Simulation summary

* isolated neutral He–Zn diatomic system, lowest electronic state found, unrestricted calculation: scalar-relativistic r2SCAN expectation value of S² (0.25 Å apart) 2.00, expectation value of S² (0.3 Å apart) 2.00, expectation value of S² (0.35 Å apart) 2.00, expectation value of S² (0.4 Å apart) 2.00, expectation value of S² (0.45 Å apart) 2.00, expectation value of S² (0.5 Å apart) 2.00
* a single N adatom on Pt(111): r2SCAN+rVV10 (remark: not checked against measurements; the program warned about an electronic state) adsorption energy from the free atom (negative if bound) -4.624 eV
* diamond-cubic Ge, substitutional S (S_Ge), zero net charge: HSE06 (remark: rough, as its electronic state depends on the k-points) distance from S to Ge (the 4 nearest Ge) 2.52 Å
* Y_Hf–V_O pair at the 180° domain wall lying in the (010) plane of the polar o-phase (Pca2₁) of HfO2, wall propagation by O passage through the cation plane, tetragonal mode flipped with zero polar-layer shift (local Pbca stacking), total defect charge +1, sites (0, 0, 0) and (-0.25, -0.25, 0.25) of the nonpolar prototype cell, 3-fold O site, areal pair density 1/(53 Å²): PBEsol on r2SCAN+rVV10 geometries (remark: not checked against measurements) barrier for the same area of wall without the defect 0.806 eV
* gas-phase reaction InH2(iBu) → InH2 + iBu: a collision-limit estimate on ωB97M-V//PBE0-D3(BJ) (remark: not checked against measurements) log10 of an upper bound on the high-pressure rate constant in s⁻¹ (200 °C) -9.5, log10 of an upper bound on the high-pressure rate constant in s⁻¹ (300 °C) -4.6, log10 of an upper bound on the high-pressure rate constant in s⁻¹ (400 °C) -1.1
* SiH2CH3* → SiHCH3* + H* on Co/Si-terminated CoSi2(110): rev-vdW-DF2 Si-H distance in the transition state (breaking bond) 2.31 Å, magnitude of the transition state's imaginary frequency (rigid slab) 414 cm-1, net Bader charge on the adsorbate in the transition state 0.09 e, zero-point correction to the forward barrier -0.07 eV
* adsorbed cyclo-CH(SiCl2)CHCHCHCH on the Si-terminated (210) surface of HfSi (indexed with b < c < a): rev-vdW-DF2 shortest bond from adsorbate Cl to surface Hf 2.69 Å, shortest bond from adsorbate Si to surface Hf 2.57 Å, shortest bond from adsorbate C to surface Hf 2.72 Å, Cl-Si bond length within the adsorbate 2.31 Å, Si-C bond length within the adsorbate 1.98 Å, longest C-C bond length within the adsorbate 1.48 Å
* reaction CH2CHCHC* + O* → CHCHCHC* + OH* on the Ru(10-11) surface: r2SCAN+rVV10//rev-vdW-DF2 (remark: not checked against measurements) reaction energy (each species adsorbed separately) 0.10 eV
* reaction InCl3(g) + Si2H6(g) → In(SiH3)Cl2(g) + SiH3Cl(g): transition-state theory with Eckart tunneling on PBE0-D3(BJ)//ωB97X-D3(BJ) (remark: not checked against measurements) log10 of the rate constant in cm³ molecule⁻¹ s⁻¹ (100 °C, high-pressure limit) -27.6, log10 of the rate constant in cm³ molecule⁻¹ s⁻¹ (200 °C, high-pressure limit) -24.7, log10 of the rate constant in cm³ molecule⁻¹ s⁻¹ (300 °C, high-pressure limit) -22.8, log10 of the rate constant in cm³ molecule⁻¹ s⁻¹ (400 °C, high-pressure limit) -21.5
* trimethylsilylated amorphous SiO2 (2.1 OSi(CH3)3 nm⁻², 2.1 OH nm⁻²), etch step (*O)3Si(OSi(CH3)3) + HCl(g) → (*O)2SiCl(OSi(CH3)3) + *OH (HCl breaking the Si-O back bond), initial coordination shell of the reacting Si: 4 O at 1.59, 1.61, 1.65 and 1.65 Å, scissile bond 1.65 Å, supercell area 1.45 nm²: HSE06-D3(BJ)//r2SCAN+rVV10 (remark: one patch of a glass that a learned potential made; one site of one small amorphous model) theoretical gap of the thin slab with its surface states (before the step) 6.50 eV, highest occupied level of the slab (before the step, relative to vacuum) -7.68 eV, lowest unoccupied level of the slab (before the step, relative to vacuum) -1.18 eV, theoretical gap of the thin slab with its surface states (at the transition state) 6.01 eV, theoretical gap of the thin slab with its surface states (with the products adsorbed) 6.45 eV
* hydroxylated β-Ga2O3(010) with 5.8 terminal and 5.8 bridging OH/nm², reaction O-H* + SnMe(NMe2)3 → O-SnMe(NMe2)2* + HNMe2 (first ligand exchange), periodic surface cell, 1.37 nm²: HSE06-D3(BJ)//r2SCAN+rVV10 (remark: not checked against measurements) adsorption energy before reaction (negative if bound) -1.25 eV, reaction energy (from the separated reactants to the separated products) -0.76 eV, reaction energy (from the separated reactants to the separated products, at the best site found) -1.56 eV, reaction energy (from the separated reactants to the adsorbed products, before desorption) -1.73 eV, desorption energy of the gaseous product 0.97 eV
* single nitrogen atom on the (111) face of nickel: transition-state theory on RPBE (remark: the same calculation in r2SCAN+rVV10 missed its lab check on barriers) rate per path of hopping in the easiest direction (25 °C) 11000 s⁻¹, rate per path of hopping in the easiest direction (100 °C) 720000 s⁻¹, rate per path of hopping in the easiest direction (250 °C) 8.4e+07 s⁻¹, rate per path of hopping in the easiest direction (400 °C) 1.2e+09 s⁻¹
* zincblende GaN with 4.17% Sc cation substitution, σ = 0, single SQS configuration, Ga46Sc2N48: r²SCAN (remark: not checked against measurements) energy relative to the wurtzite phase 18.5 meV per formula unit
* InGaZnO4 in a low-density amorphous state at 5.53 g/cm³, O atom (bonded to 1 Ga and 2 Zn at 1.84 to 1.97 Å), pristine, quenched model 5: r²SCAN (remark: such values missed their lab check; a learned potential made the glass) quadrupole coupling C_Q of ¹⁷O 4.47 MHz, field-gradient asymmetry η 0.46
* Ta2N [P-31m], dissolved Sn, rich limits set by the pure elements or spontaneous vacancies, ignoring other compounds: RPBE on r2SCAN geometries (remark: not checked against measurements) equilibrium activation energy of diffusion as an interstitial, from its most stable site (Ta-rich) 6.74 eV, equilibrium activation energy of diffusion as an interstitial, from its most stable site (N-rich) 7.92 eV
* bare W(110) vs. amorphous Si3N4 (4.3 nm⁻² NH2, 4.3 nm⁻² NH), initial uptake of tetrakis(ethylmethylamido)hafnium after the inhibitor (dimethylamino)trimethylsilane (100 Pa; a layer with a one-molecule gap in each cell wherever it stays), partial pressure of the precursor: 10 Pa: transition-state theory on rev-vdW-DF2//r2SCAN+rVV10 (no better than guessing on published processes) (remark: this method missed its lab check on sticking probabilities; first steps on ideal surfaces, not a film's selectivity; one patch of a glass that a learned potential made; the slab has a lower form; this approach missed its lab check on selectivity) log10 of the uptake rate on W(110) over that on Si3N4 (150 °C) 2.2, log10 of the uptake rate on W(110) over that on Si3N4 (250 °C) 3.5, log10 of the uptake rate on W(110) over that on Si3N4 (350 °C) 3.8